{"formula": "polar Pca2₁ ZrO₂ containing Mg on 3.12% of cation sites together with compensating O-site vacancies on 1.56% of O sites", "case": "clamped to the polar phase's (001) plane at -1% biaxial strain, in its own lowest orientation, one quasi-random Zr31MgO63 cell", "xc": "r2SCAN+rVV10", "mean net Bader charge of Mg [e]": 1.77, "mean net Bader charge of Zr [e]": 2.69, "mean net Bader charge of O [e]": -1.35}